Simulation summary

V2CoNi2Si4 in P3m1 by DFT (r2SCAN) => lattice constant a 3.779 Å, c-axis length 9.701 Å, D_calc 5.404 g cm⁻³, mean NN distance 2.329 Å, shortest interatomic distance 2.298 Å
LaPt2Ag3 in P6/mmm, neutral Va(La) center, 36-atom cell, μi = μi(pure element) by DFT (r2SCAN) => E_f 4.97 eV
Ta5Mo4Ni in P4/mmm, (110) slab, 9.0 Å thin film by r2SCAN+rVV10 => vacuum work function 4.78 eV
BaNiGe, thin film exposing the (001) face, thickness: approx. 8 Å, indexing: ordered cell, substitution: Si for outermost Ge by DFT (PBEsol) => vacuum work function 4.04 eV
PbCd5S2Se4 in Cm, neutral Va(Cd) center (site 5 of 5), 36-atom cell, μi = μi(pure element) by DFT (PBEsol) => E_f 2.57 eV
Ba2LaYSe4 in P2/m, neutral Va(Ba) center (site 2 of 2), 32-atom cell, μi = μi(pure element) by DFT (PBEsol) => E_f 2.20 eV
MnFeAlB2 in C2/m by PBEsol+DMFT => long-time d-shell moment in the paramagnet (maximum over sites) 0.917 Bohr magnetons, highest instantaneous on-site magnetic moment of the d electrons 2.019 Bohr magnetons, m*/m_band 2.194
K2AgNiBr6 in R-3 by mBEEF (remark: doubtful: it includes the strain energy of another functional's geometry) => formation enthalpy -1.11 eV atom⁻¹
PtAu4Ag in Cmc2_1, (110) slab, 8.4 Å thin film by DFT (r2SCAN) (remark: doubtful) => N(E) within ~0.2 eV of EF 0.432 states/eV per atom
WMo5Al2 in P-4m2 by hybrid DFT (HSE06) => N(E) within ~0.4 eV of EF 0.365 states/eV per atom
Y5CuIn4 in P4/mmm, (110) surface, 4.9 Å film by PET-OMat-S (machine-learned potential) => surface energy σ 0.85 J/m^2
AlGaSi2O6 in P31m by hybrid DFT (HSE06) => CBM effective mass 1.09 m_e